Calculated properties

compound, space group, method, remark, calculated Eg^dir − Eg (TASK) [eV]
lutetium orthoaluminate (LuAlO3), P63/mmc, TASK, -, 0.36
Os2GeSi2, Pbcn, TASK, -, 0.00
CaTaAsO6, Pna21, TASK, -, 0.12
BaCaTe2, R-3m, TASK, -, 0.72
zinc hexafluorostannate (ZnSnF6), R-3, TASK, -, 0.00
Be2Ga2Al4O11, C2/c, TASK, -, 0.00
RbBaScMoO6, F-43m, TASK, -, 0.04
stannic fluoride (SnF4), I4/mmm, TASK, -, 0.21
delafossite copper aluminum dioxide, R-3m, TASK, -, 0.61
Li3Ti3V5Co8Si8, Pmm2, TASK, -, 0.29
dysprosium oxide fluoride (DyOF), R-3m, TASK, 4f levels left out, 0.00
TaBO4, I41/amd, TASK, -, 0.03
La2CoAlO6, R-3, TASK, -, 0.00
3R-AgScO2, -, TASK, -, 0.94
NaBaAlWO6, F-43m, TASK, -, 0.03
YPtAlO5, Pbam, TASK, -, 0.00
ordered BeGe0.5Si0.5N2, I-42m, TASK, -, 0.00
anticotunnite dilithium oxide, -, TASK, -, 0.00
double perovskite Ba2MgMoO6, -, TASK, -, 0.05
Ba3Ga2N4, Pnna, TASK, -, 0.14
CuBe3AlO5, P3m1, TASK, -, 0.00
kyanite (Al2SiO5), P-1, TASK, -, 0.11
ordered BeGe0.4Si0.6N2, C222, TASK, -, 0.00
Be2BPN4, Pc, TASK, -, 0.21